DFT results

HfPd2In in P4/mmm by SCAN => calculated bandgap energy 0.0 eV [expt.: HfPd2In (Heusler, Fm-3m): band gap = 0 eV (a metal, no gap)]